DFT results

formula; space group; theory; largest squared electromechanical coupling factor for thickness-shear vibration [%]; highest e31,f under substrate clamping [C/m²]; largest energy harvesting figure of merit e31,f²/ε [GPa]
zirconium sulfide ZrS2; P63mc; r2SCAN+rVV10 and r2SCAN; 0.2; 0.08; 0.05